We ran transition-state theory on ωB97M-V//r2SCAN+rVV10 on MoO2Cl2 adsorbed on a full inhibitor layer of trimethoxy(propyl)silane (bound by Si(nPr)(OMe)3 + H* → SiC5H13O2* + CH4O; 2.8 per nm²) on amorphous SiO2 with 4.1 OH per nm² (1.45 nm² cell, gas at 10 Pa) (remark: not checked against measurements; one patch of a glass that a learned potential made; the slab has a lower form; with estimated vibrations) and found that its common logarithm of the fraction of sites occupied by the intact molecule at equilibrium at 400 °C, disregarding reactions is -9.9.